First-principles data

formula; case; functional; remark; Hf 4f7/2 binding energy (referenced to the vacuum level of the adsorbate-free surface, calibrated to one measured line) [eV]
bare, unpassivated (001) surface of the monoclinic polymorph of HfO₂; "surface Hf atom (bonded to 5 O, and to F of the adsorbate; 0.9 Å below the adsorbate-free surface's top heavy atom; one of 3 alike) beside reacted ClF3 (split into ClF (on O) and 2 × F (on Hf)), θ = 0.95 nm⁻²"; HSE06 ΔSCF on r2SCAN+rVV10 geometries; "its lab check passed, but had no case like this; the surface is metastable, as it has a lower form; its calibration, in a metal, may not carry over; other products may be lower; less sure for a transition metal in a compound"; 22.28